compound & symmetry & case & functional & remark & result & experimental value \\
\hline
NbWCN & Pmm2 & - & PBE & - & density of states within about 0.4 eV of the Fermi energy 0.125 states/eV per atom & - \\
ordered Al₀.₇₅Ga₀.₂₅As & P4̄3m & - & PBE & - & mean atomic volume 23.6 Å^3/atom & - \\
Co₃Cu & I4/mmm & - & PBE & - & theoretical bandgap energy 0.00 eV & - \\
L21 Ni₂MgSn(110) surface & - & film 12.9 angstroms in thickness & PBE+rVV10L & - & WF 4.19 eV & - \\
W₃SeS₅ & - & two-dimensional (2D) nanosheet & LDA & doubtful: the cell and its end members may not have kept one structure & alloy formation energy referenced to the corresponding WSe₂ and WS₂ sheets -0.140 meV atom⁻¹ & - \\
MgCdSn2O6 & R3 & Bi substituting for Sn (site 1 of 2), 1 in 8 & RPBE & - & theoretical largest energy gap near the Fermi level 0.935 eV; theoretical occupied-unoccupied gap 0.000 eV & - \\
sphalerite-type cadmium selenide(110) surface & - & film 8.6 angstroms in thickness & PBE0@PBE & - & E_vac − E_CBM 3.75 eV & CdSe (hexagonal, P63mc): electron affinity = 4.95 eV \\
tantalum phosphide(112̄0) surface & P6̄m2 & film 6.6 angstroms in thickness & PBE & - & WF 4.22 eV & - \\
defect stannite zinc thiogallate(101) surface & - & film 9.3 angstroms in thickness & PBEsol & - & E_vac − E_CBM 4.32 eV & - \\
ordered In₀.₈Ga₀.₂As(112̄0) surface & R3m & film 4.2 angstroms in thickness & WC & doubtful: it includes the strain energy of another functional's geometry & surface energy σ 0.46 J/m^2 & - \\
TiTa₂NbAl₁₂ & Pmmm & zirconium substitutional on tantalum, 1-in-4 replacement & r2SCAN & - & lattice parameter along the a axis 3.841 Å; unit-cell parameter b 7.676 Å; lattice parameter c 8.604 Å; ⟨d⟩ from the doped site to its 12 NNs 2.855 Å; per-atom volume change ΔV/V0 1.325 % & - \\
Hg₂MgS₂Se(100) surface & I4̄m2 & film 6.3 angstroms in thickness & HSE03 & - & IP 5.84 eV & - \\